DFT results

Within PBE, Sc2BC2 (space group I4/mmm, tetragonal) is found to have a formation energy of -0.6 eV per atom.
Fe3NiB4 (space group Pm, monoclinic) was studied in PET-OMat-S (machine-learned potential), where its formation energy equals -0.3 eV per atom.